DFT results

## a free-standing (010) film of 6 cation layers cut from antipolar orthorhombic (Pbca) HfO2, indexed on a 10.0 × 5.2 × 5.0 Å cell, with 2 × (O replaced by NH) on each face per 50 Å² cell
r2SCAN+rVV10 results
remark: not checked against measurements; sensitive to the arrangement of H; the k-mesh can miss a band edge
E_vac − E_CBM(bulk) averaged over both faces: 3.02 eV

## free-standing (101) slab of tetragonal (P42/nmc) Hf₀.₅Zr₀.₅O₂ with 3 cation layers, indices on the 3.6×3.6×5.2 Å cell, Hf/Zr in alternate planes, in-plane lattice optimized, area normalization to the as-cut cell, no passivation
r2SCAN+rVV10 results
remark: not checked against measurements; the k-mesh can miss a band edge
bulk-referenced EA on the higher-vacuum-level side of the slab: 2.78 eV
electron affinity (EA) based on the bulk conduction band edge, on the side where the vacuum level is lower: 2.75 eV